According to r²SCAN, copper(II) niobate [C2] (at 300 K) has a κL,a of 1.8 W/m-K, a b-direction phonon thermal conductivity kph of 2.2 W/m-K and a κL along c of 2.6 W/m-K.
At the r2SCAN+U level, K2Ni3F8 [C2/m] (at 300 K) shows a lattice thermal conductivity of 3.2 W/m-K, a lattice thermal conductivity κl in the absence of isotopic disorder of 3.2 W/m-K, a phonon thermal conductivity κph in grains of size 100 nm of 2.4 W/m-K, a thermal diffusivity of the lattice of 1.3 mm²/s, a volumetric heat capacity at constant volume of 2.43 MJ/(m³ K) and a heat-capacity-weighted anharmonic phonon linewidth as a percentage of frequency of 2.8.
At the r²SCAN level, strontium bismuth niobium oxide [Cmc2_1] (at 300 K) shows a lattice thermal conductivity of 1.4 W/m-K, a lattice thermal conductivity κl in the absence of isotopic disorder of 1.4 W/m-K, a phonon thermal conductivity κph in grains of size 100 nm of 1.3 W/m-K, a thermal diffusivity of the lattice of 0.57 mm²/s, a volumetric heat capacity at constant volume of 2.40 MJ/(m³ K) and a heat-capacity-weighted anharmonic phonon linewidth as a percentage of frequency of 6.1.
According to r²SCAN, Y2VO4(AsO4) [I-4m2] (at 300 K) has a lattice thermal conductivity of 9.6 W/m-K, a lattice thermal conductivity κl in the absence of isotopic disorder of 9.6 W/m-K, a phonon thermal conductivity κph in grains of size 100 nm of 6.5 W/m-K, a thermal diffusivity of the lattice of 4.1 mm²/s, a volumetric heat capacity at constant volume of 2.31 MJ/(m³ K) and a heat-capacity-weighted anharmonic phonon linewidth as a percentage of frequency of 1.6.
According to r²SCAN, BaY2CuO5 [Pnma] (at 300 K) has a κL,a of 3.5 W/m-K, a b-direction phonon thermal conductivity kph of 4.6 W/m-K and a κL along c of 3.5 W/m-K.
At the r²SCAN level, Lu2GeO5 [P2_1/c] (at 600 K) shows a κL,a of 1.7 W/m-K, a b-direction phonon thermal conductivity kph of 2.1 W/m-K and a κL along c of 1.7 W/m-K.
According to r2SCAN+rVV10, Mg2Ga2SeS4 [P-3m1] (at 300 K) has a lattice thermal conductivity of 9.2 W/m-K, a lattice thermal conductivity κl in the absence of isotopic disorder of 9.5 W/m-K, a phonon thermal conductivity κph in grains of size 100 nm of 5.8 W/m-K, a thermal diffusivity of the lattice of 5.1 mm²/s, a volumetric heat capacity at constant volume of 1.81 MJ/(m³ K) and a heat-capacity-weighted anharmonic phonon linewidth as a percentage of frequency of 1.5.
According to r2SCAN+U, KNiP3O9 [R3] (at 600 K) has a κL,a of 1.4 W/m-K, a b-direction phonon thermal conductivity kph of 1.4 W/m-K and a κL along c of 2.6 W/m-K.
According to r²SCAN, Si(SeO3)2 [P2_1/c] (at 300 K) has a κL,a of 18 W/m-K, a b-direction phonon thermal conductivity kph of 8.7 W/m-K and a κL along c of 14 W/m-K.
According to r2SCAN+rVV10, Rb3FeS3 [Cmce] (at 300 K) has a lattice thermal conductivity of 0.60 W/m-K, a lattice thermal conductivity κl in the absence of isotopic disorder of 0.60 W/m-K, a phonon thermal conductivity κph in grains of size 100 nm of 0.53 W/m-K, a thermal diffusivity of the lattice of 0.46 mm²/s, a volumetric heat capacity at constant volume of 1.31 MJ/(m³ K) and a heat-capacity-weighted anharmonic phonon linewidth as a percentage of frequency of 5.7.
According to r²SCAN, MgBeSi2As4 [I-4] (at 600 K) has a lattice thermal conductivity of 13 W/m-K, a lattice thermal conductivity κl in the absence of isotopic disorder of 13 W/m-K, a phonon thermal conductivity κph in grains of size 100 nm of 6.8 W/m-K, a thermal diffusivity of the lattice of 6.9 mm²/s, a volumetric heat capacity at constant volume of 1.88 MJ/(m³ K) and a heat-capacity-weighted anharmonic phonon linewidth as a percentage of frequency of 1.2.
At the r2SCAN+U level, Ca5FeSi6O18 [P-1] (at 600 K) shows a lattice thermal conductivity of 2.1 W/m-K, a lattice thermal conductivity κl in the absence of isotopic disorder of 2.1 W/m-K, a phonon thermal conductivity κph in grains of size 100 nm of 2.0 W/m-K, a thermal diffusivity of the lattice of 0.75 mm²/s, a volumetric heat capacity at constant volume of 2.84 MJ/(m³ K) and a heat-capacity-weighted anharmonic phonon linewidth as a percentage of frequency of 6.5.
According to r²SCAN, Sr2CuFeO3S [P4/nmm] (at 300 K) has a κL,a of 3.0 W/m-K, a b-direction phonon thermal conductivity kph of 3.0 W/m-K and a κL along c of 1.4 W/m-K.
According to r2SCAN+U, Li2FeSiO4 [Pmn21] (at 600 K) has a κL,a of 6.3 W/m-K, a b-direction phonon thermal conductivity kph of 3.4 W/m-K and a κL along c of 4.1 W/m-K.
At the r²SCAN level, CuRuTeO6 [C2/c] (at 600 K) shows a lattice thermal conductivity of 2.6 W/m-K, a lattice thermal conductivity κl in the absence of isotopic disorder of 2.6 W/m-K, a phonon thermal conductivity κph in grains of size 100 nm of 2.3 W/m-K, a thermal diffusivity of the lattice of 0.77 mm²/s, a volumetric heat capacity at constant volume of 3.41 MJ/(m³ K) and a heat-capacity-weighted anharmonic phonon linewidth as a percentage of frequency of 4.7.
At the r2SCAN+rVV10 level, Cs3NbSe4 [Pnma] (at 300 K) shows a κL,a of 0.22 W/m-K, a b-direction phonon thermal conductivity kph of 0.27 W/m-K and a κL along c of 0.22 W/m-K.